First-principles data

Within WC, cubic Sr<sub>3</sub>Ca in No. 221 (remark: doubtful: it includes the strain energy of another functional's geometry) is found to have an enthalpy of mixing ΔH<sub>mix</sub> with respect to pure Fm-3m calcium and Fm-3m strontium of 11.27 meV atom⁻¹.